Computed values

vdW-DF-C09 gives an Ag atom occupying a Mg lattice site in ordered Mg0.5Zn0.5O in #26 (1 out of 8) a total spin magnetic moment of the cell of 1 μB and a highest spin magnetic moment among all atomic sites of 0.319 μB.